Task: estimate the DFT (PBE) result for ordered TiMoSe0.5Te3.5 in P3m1, No. 156 (cell parameters taken from W2Mo2SeTe7).
Answer: DOS near E_F (about ±0.4 eV) 0.555 states/eV per atom